[ωB97M-V//ωB97X-D3(BJ)] gas-phase dissociation Co(OMe)2⁻ → Co(OMe) + OCH3⁻ (remark: not checked against measurements; a ground state's spin is unsure; spin-contaminated): 0 K dissociation energy = 3.54 eV
[r²SCAN+rVV10] wurtzite GaN with In on 41.7% of the cation sites, stress-free, one quasi-random Ga28In20N48 cell (remark: not checked against measurements): unit-cell parameter a = 3.325 angstrom, c-axis lattice parameter = 5.395 angstrom
[DFT-PBEsol] bare Ru(0001) surface, band of the C-N stretch of NH bonded to C and Ru (mixed with the bend of CH bonded to two C and Ru; one mode per cell) at the reacting site after the step aniline → NHPh* + H* (aniline dissociates at a bond to H), 1.0 nm² cell (remark: such values missed their lab check in r2SCAN+rVV10; the product may have lower forms): harm. freq. = 1236 cm⁻¹
[DFT-HSE06] wurtzite GaN in P6_3mc, Nb dopant on a Ga site, net spin 1 μB at charge +1 and 2 μB at charge 0 (remark: such barriers missed their lab check, and real ones can be far lower): ΔEb for electron capture, q = +1 (classical, from potential energy curves along the configuration coordinate) = 0.08 eV, ΔEb for e⁻ capture (Marcus), initial charge state +1 = 0.08 eV, Marcus barrier height for hole trapping at the defect with charge 0 = 2.35 eV
[r²SCAN+rVV10//rev-vdW-DF2] Si2H6 adsorbed on I-precovered (6.5 nm⁻²) Si-terminated TaSi2(10-12), 1.53 nm² cell (remark: the same calculation in rev-vdW-DF2 missed its lab check on clean surfaces; the surface itself rearranges; an adsorbed state may be short-lived; an adsorbate has partly split; it may split as it lands; the search may have missed a lower arrangement of the layer; it binds differently on the clean surface): ΔE_ads relative to the clean surface (positive = weaker adsorption) = 1.21 eV
[DFT-r2SCAN] polar orthorhombic (Pca21) HfO2 with Sc on 6.25% of the cation sites and Ta on 6.25% of the cation sites, stress-free, one quasi-random Hf28Sc2Ta2O64 cell, uniform polarization reversal with the polar and spacer layers swapping roles (remark: not checked against measurements): transition-state energy for polarization switching, relative to the initial polar state = 56.7 meV per formula unit, energy offset of the reversed-polarization state from the starting state, without dopant migration = 1.1 meV per formula unit, switched charge density along c divided by two (Ps) = 52.3 μC/cm2
[r²SCAN with semicore states] amorphous In-Ga-Zn-O (In:Ga:Zn = 1:3:2), O atom (bonded to 2 Ga and 1 Zn at 1.87 to 2.04 Å), defect-free, quenched sample 2 (remark: such values missed their lab check; a learned potential made the glass): ¹⁷O quadrupole coupling constant (C_Q) = 5.45 MHz
[DFT-r2SCAN] In-Zn-O in the amorphous phase (In:Zn at. ratio 1:3), O atom (bonded to 5 Zn; to 4 Zn without the defect; 3.82 Å from the defect) at an O vacancy (charge +2; the missing O was bonded to 4 Zn; nearest metals Zn at 2.4 Å, Zn at 2.5 Å, Zn at 2.5 Å, Zn at 2.6 Å and Zn at 2.8 Å) (remark: not checked against measurements; a learned potential made the glass; without the cell's charged background, about 0.2 eV higher per unit of positive charge; with the core hole its sign may differ): O 1s XPS binding energy shift (initial-state approximation) referenced to the mean of all O sites in the defect-free film = 0.28 eV, initial-state oxygen 1s core-electron binding energy minus that of the same atom without the defect = 0.27 eV
[DFT-HSE06] alpha-quartz SiO2, Y dopant on a Si site, charge +1, spin 1, about C1 symmetry, nucleus: Y with 7 O at 1.99 to 2.74 Å, part of the defect, 3.24 Å from the atom with the most spin (remark: a lower, rearranged state exists): N↑ − N↓ in the atom's Voronoi cell = -0.007 electrons, atomic s spin population ρs (PAW sphere) = -0.001 electrons, integrated p spin density inside the atomic PAW sphere = -0.003 electrons, d-orbital spin population in the atom's PAW sphere = -0.010 electrons
[r²SCAN+rVV10//rev-vdW-DF2] the reaction AlHCl2* → AlCl2* + H* on Mo(110) (remark: this method puts whole depositions too far uphill): reaction energy relative to isolated adsorbed species, without coadsorbate interactions = -0.19 eV
[PBEsol ΔSCF on r²SCAN+rVV10 geometries] bare α-Al2O3(0001), surface Al atom (bonded to 3 O, and to N of the adsorbate; 0.3 Å above the adsorbate-free surface's top heavy atom; one of 2 alike) beside reacted Ta(NMe2)5 (split into C8H24N4Ta (on Al and O) and C2H6N (on Al)), coverage 0.73 per nm² (remark: its lab check passed, but had no case like this; its calibration, in a metal, may not carry over; other products may be lower): EB(Al 2p3/2) (adsorbate-free surface E_vac = 0, calibrated to one experimental line) = 77.86 eV
[transition-state theory on rev-vdW-DF2//r²SCAN+rVV10] 2×1-reconstructed Si(001), otherwise H-terminated, reaction SiH3Cl(g) → SiH3* + Cl* (dissociative adsorption) at the two atoms of one dimer (bare Si and bare Si), 2.36 nm² cell (remark: r2SCAN+rVV10 missed its lab check on barriers): common logarithm of the rate constant in s⁻¹ for the adsorbed reactant to cross the barrier at 800 °C = 11.5, common logarithm of the rate constant in s⁻¹ for the adsorbed reactant to cross the barrier at 1000 °C = 11.7
[DFT-r2SCAN] In-Zn-O in the amorphous phase (In:Zn at. ratio 1:1), O atom (bonded to 2 In and 2 Zn at 2.01 to 2.19 Å), defect-free, quenched sample 3 (remark: such values missed their lab check; a learned potential made the glass): ¹⁷O quadrupole coupling constant (C_Q) = -0.66 MHz, quadrupolar asymmetry = 0.33
[r²SCAN+rVV10] a free-standing (111) film of 5 cation layers cut from polar orthorhombic (Pca21) HfO2, polar axis c, with 1 × (O replaced by N on the positive face and O replaced by F on the negative face) per 45 Å² cell (remark: not checked against measurements): average cation Bader charge in cation layer 1 (counted from the positive polar surface) = 2.62 e, average cation Bader charge in cation layer 2 (counted from the positive polar surface) = 2.64 e, average cation Bader charge in cation layer 3 (counted from the positive polar surface) = 2.66 e, average cation Bader charge in cation layer 4 (counted from the positive polar surface) = 2.67 e, average cation Bader charge in cation layer 5 (counted from the positive polar surface) = 2.65 e
[r²SCAN-D4//ωB97X-D3(BJ)] reaction RhH(PF3)4(g) + e⁻ → Rh(PF3)4(g) + H⁻(g) (remark: not checked against measurements): thermochemical reaction threshold ΔE(0 K) = 2.44 eV
[RPBE on rescaled r²SCAN geometries] Al3Sc in Pm-3m, free-standing 1.02 nm thick (100) film, 5 atomic layers, both faces Al-terminated, with 6 F atoms/nm² adsorbed in an ordered layer on the top face, 300 K, current along [010] (remark: not checked against measurements): ballistic conductance normalised to width = 5.64 G₀/nm, ballistic conductance normalised to cross-sectional area = 0.422 ×10¹⁵ S/m², ballistic conductance per unit area relative to bulk = 0.736, conductivity relative to bulk at the same constant relaxation time = 0.487, ballistic conductance normalised by that of the bare film for the same transport direction = 0.784
[DFT-r2SCAN] oxygen vacancy with 2 incorporated hydrogen atoms near the interface of amorphous HfO2 on amorphous InGa3Zn2O8, 6.3 Å into the amorphous InGa3Zn2O8 from interface 1 (remark: one site in one model; the passivant doesn't stay bonded at the defect; the defect moves or rebonds away from this site; this method missed its lab check): r(O-H) at charge +4 = 0.982 angstrom, harmonic O-H stretch frequency at charge +4 = 3423 cm⁻¹, anharmonic oxygen-hydrogen stretching wavenumber, charge +4 = 3176 cm⁻¹, harmonic O-D stretching-mode wavenumber in the +4 charge state = 2492 cm⁻¹, anharmonic O-D stretching frequency, charge state +4 = 2361 cm⁻¹
[rev-vdW-DF2//r²SCAN+rVV10] bare β-Ga2O3(010), reaction GaCl3* + pyridine(g) → GaCl3(py)* (py = pyridine) at a top Ga atom (originally bonded to 3 O), 1.37 nm² cell (remark: not checked against measurements; a state may be metastable; the surface is metastable, as it has a lower form): reaction energy of ligand uptake = -0.82 eV
[optB88-vdW//rev-vdW-DF2] reaction Si(CH3)(OC(CH3)(CHC(CH3)(O)))* → acac* + SiCH3* on Ni(111), acac: acetylacetonate (remark: the same calculation in rev-vdW-DF2 missed its lab check; the saddle has no imaginary mode on a rigid slab): forward activation barrier from the adsorbed reactant = 0.71 eV
[DFT-r2SCAN] V_O near the a-HfO2/a-InGaZnO4 interface, 4.0 Å into the amorphous InGaZnO4 from interface 1, at a site bonded to 3 Ga (remark: one site in one model; one charge is only metastable; the glass itself may hold the carrier; includes a wider rearrangement of the stack; not converged with the cell's size; a lower structure may be missing; the same calculation in HSE06 missed its lab check): (+2/+1) charge transition level above the VBM of amorphous InGaZnO4 = 2.43 eV, (+2/0) charge transition level above the VBM of amorphous InGaZnO4 = 1.91 eV
[HSE06 on r²SCAN+rVV10 geometries] polar orthorhombic (Pca21) ZrO2 with Ce on 6.25% of the cation sites, clamped to the polar phase's (001) plane at -3% biaxial strain, in its own lowest orientation, one quasi-random Zr30Ce2O64 cell (remark: not checked against measurements): computed bandgap (counting any defect levels) = 4.1 eV
[DFT-r2SCAN] PtAl in P2_13, free-standing 1.72 nm thick (110) film, 30 atomic layers, both faces Al-terminated and cut 0.65 Å above the next Al/Pt layer, 300 K, current along [1-10] (remark: not checked against measurements): ballistic-limit G/W (chemical potential shift Δμ = -0.2 eV) = 7.20 G₀/nm, ballistic-limit G/W (chemical potential shift Δμ = -0.1 eV) = 7.65 G₀/nm, ballistic-limit G/W (chemical potential shift Δμ = +0.1 eV) = 8.15 G₀/nm, ballistic-limit G/W (chemical potential shift Δμ = +0.2 eV) = 7.39 G₀/nm
[r²SCAN+rVV10] pristine Rh(111), Cl atom (bonded to 3 Rh of the surface; one of 2 alike) of reacted Si2Cl6 (split into 2 × Cl2Si (on Rh) and 2 × Cl (on Rh)), coverage 1.01 per nm² (remark: other products may be lower): shortest adsorbate–surface Cl–Rh distance = 2.41 angstrom, maximum Cl–Rh bond distance to the substrate = 2.45 angstrom, vertical distance above the highest heavy atom of the adsorbate-free surface = 1.9 angstrom
[detailed balance with unit sticking on optB88-vdW//rev-vdW-DF2] C2H6 on the Si-terminated C49-TiSi2(021) surface (a < c < b) (remark: the same calculation in rev-vdW-DF2 missed its lab check on binding energies): base-10 logarithm of the desorption rate constant in s⁻¹ at 200 °C = 11.4, base-10 logarithm of the desorption rate constant in s⁻¹ at 300 °C = 11.6, base-10 logarithm of the desorption rate constant in s⁻¹ at 400 °C = 11.8
[optB88-vdW//rev-vdW-DF2] adsorbed Ni(PF3)4 on NiSi(111) (mixed Ni/Si termination, H precoverage 2.6 nm⁻²), 1.54 nm² cell (remark: the same calculation in rev-vdW-DF2 missed its lab check on clean surfaces): energy of adsorption (negative = exothermic) = -0.73 eV, ΔE_ads relative to the clean surface (positive = weaker adsorption) = 0.00 eV
[r²SCAN-D4//ωB97X-D3(BJ)] gas-phase dissociative electron attachment e⁻ + WCpH → WCp + H⁻ (remark: not checked against measurements; a ground state's spin is unsure; a structure keeps a stray imaginary mode): thermochemical reaction threshold ΔE(0 K) = 2.81 eV
[r²SCAN+rVV10] wurtzite Al0.75Sc0.25N:Si with 18.8% cation-site substitution and 6.25% of cation sites vacant for charge compensation, stress-free, one quasi-random Al24Sc12Si9N48 cell, single domain (remark: not checked against measurements): piezoelectric stress constant e33 = 2.73 C/m2, piezoelectric stress constant e31 = -0.70 C/m2, piezoelectric stress constant e15 = -0.19 C/m2, thin-film piezoelectric stress constant e31,f (clamped) = -2.18 C/m2
[CCSD(T)//ωB97X-D3(BJ)] reaction PbCl2(g) + e⁻ → PbCl(g) + Cl⁻(g) (remark: not checked against measurements): thermochemical reaction threshold ΔE(0 K) = -0.16 eV
[RPBE on rescaled PBEsol geometries] Cu in Fm-3m, (7 7 -1) surface, unreconstructed, vicinal to (110) (remark: not checked against measurements): specific surface energy = 1.3 J m⁻²
[r²SCAN-D4/SMD//B3LYP-D4] aqueous-phase scission of the germanium–silicon bond in GeH(SiH3)F-SiH3 (a molecular model for SiGe) by HF, 3 further explicit waters, etchant at 1 mol/L, associative path (remark: this method missed its lab check): G_rel of the reactant complex (RC) at 25 °C, with the infinitely separated reactants set to zero = 20.7 kJ mol⁻¹, ΔG of the adduct intermediate with respect to the separate reactants at 25 °C = 31.3 kJ mol⁻¹, Gibbs free energy ΔG at 25 °C of the second transition state, in which the Ge–Si bond breaks and H is transferred, referenced to infinitely separated reactants = 148.0 kJ mol⁻¹, Gibbs free energy change from the separated reactants to the product complex at 25 °C = -0.6 kJ mol⁻¹
[RPBE] C dangling bond back-bonded to three Si atoms near the Al2O3/4H-SiC(0001) interface, 0.9 Å into the 4H-SiC from interface 2, the C face, (000-1), of 4H-SiC against Al2O3, total charge 0, reaction: C• + H2 → C-H + H (remark: one path at one site in one model; the released atom ends up bonded, not free; the products have a lower arrangement; no saddle lies above both ends; the same calculation in HSE06 missed its lab check): barrier height for the reverse reaction = 0.33 eV
[B2GP-PLYP-D3(BJ)//ωB97X-D3(BJ)] gas-phase dissociative electron attachment e⁻ + ScCl2(NEtMe) → ScCl2⁻ + NEtMe (remark: not checked against measurements): thermochemical reaction threshold ΔE(0 K) = 2.46 eV